DFT results

WS2, neutral S-on-W antisite in a sheet, 36-atom cell; HSE06; electron affinity χ: 4.70 eV
trigonal CGe2Sn3 [No. 156], (11-20) facet, 4.1 Å thick film; PBEsol; electron affinity χ: 4.15 eV
Ga2CO [R3m], (11-20) surface, 8.2 Å film; PBEsol; electron affinity χ: 4.94 eV
monoclinic ordered Hf0.5Zr0.5O2 [No. 4], (001) facet, 15.7 Å thick film; PBE; electron affinity χ: 1.43 eV
tetragonal ordered Sn0.5Si0.5O2 [No. 141], (110) facet, 11.6 Å thick film; HSE06@PBE; electron affinity χ: 5.86 eV
BiSb3Te6 [Pm], sheet, 2 layers; LDA; electron affinity χ: 4.66 eV
trigonal ordered In0.5Al0.5P0.5Sb0.5 [No. 156], (11-20) facet, 6.4 Å thick film; WC; electron affinity χ: 4.70 eV
orthorhombic Rb2SnO2 (rubidium tin oxide) [No. 19], (100) facet, 11.8 Å thick film; r2SCAN+D3(BJ); electron affinity χ: 0.76 eV
tetragonal LaCuOSe (lanthanum copper oxyselenide) [No. 129], (100) facet, 6.0 Å thick film; PBE; electron affinity χ: 2.19 eV
orthorhombic calcium titanate [No. 62], (001) facet, 10.7 Å thick film; r2SCAN; electron affinity χ: 3.25 eV
PtS2Se2Zr, isolated sheet; LDA (remark: doubtful); electron affinity χ: 5.19 eV
monoclinic ZnWO4 (zinc tungstate) [No. 15], isolated sheet, layer count 2; PBE; electron affinity χ: 4.35 eV
WMoS2Se2 [Pm], sheet, 1 layer; r2SCAN+D3(BJ); electron affinity χ: 4.04 eV
orthorhombic CCsN [No. 38], (010) facet, 11.5 Å thick film; r2SCAN+D4; electron affinity χ: 1.10 eV
trigonal Al2As2GaP [No. 156], (11-20) facet, 5.9 Å thick film; LDA; electron affinity χ: 5.27 eV
monoclinic GeSiSn [No. 8], (010) facet, 8.3 Å layer with hydrogen surface passivation; PBEsol; electron affinity χ: 3.44 eV
trigonal ZnSiN2 (zinc silicon nitride) [No. 156], (11-20) facet, 10.7 Å thick film; HSE06@PBE; electron affinity χ: 3.70 eV
tetragonal Cs2PdI6 (cesium palladium iodide) [No. 139], (100) facet, 13.3 Å thick film; r2SCAN; electron affinity χ: 5.45 eV
GaAlSbBi, (11-20) film, about 9 Å thick (on the ordered crystal's own axes), with P for the outermost Bi; HSE06@PBE; electron affinity χ: 3.92 eV
monoclinic ordered InGa0.5Al0.5Se3 [No. 8], isolated sheet, layer count 1; LDA; electron affinity χ: 4.58 eV
rhombohedral ordered AlAs0.5Sb0.5 [No. 160], (11-20) facet, 4.2 Å thick film; PBE0@PBE; electron affinity χ: 3.10 eV
orthorhombic HO2Sc [No. 36], isolated sheet, layer count 1; optB88-vdW; electron affinity χ: 0.96 eV
monoclinic ordered PdTe0.5Se1.5 [No. 4], isolated sheet, layer count 1; HSEsol (remark: doubtful); electron affinity χ: 3.82 eV
ilmenite-type magnesium metagermanate, (11-20) facet, 7.4 Å thick film; HSE06@PBE; electron affinity χ: 3.86 eV